Computed values

Compound  Space group  Method  ⟨q_Bader⟩(Y) [e]  ⟨q_Bader⟩(Co) [e]  ⟨q_Bader⟩(Ni) [e]
Y3Co2Ni7  R-3m, rhombohedral  DFT (r2SCAN)  1.57  -0.19  -0.62